## α-cristobalite SiO₂(101) with single silanols (one OH per surface Si) at 4.9 per nm², reaction O-WF5* + AlMe3 → O-WMeF4* + AlMe2F (ligand swap with a co-reactant; following O-H* + WF6 → O-WF5* + HF; the grafted W is bonded to one O of the surface), 1.63 nm² cell
r2SCAN+rVV10 results
R(W-C) in the transition-state geometry, new bond: 3.19 Å
R(Al-F) in the transition-state geometry, new bond: 1.87 Å
TS bond length of the C–Al bond that is cleaved: 2.00 Å
TS bond length of the W–F bond that is cleaved: 2.00 Å
lower bound on the magnitude of the imaginary frequency at the transition state: 70 cm-1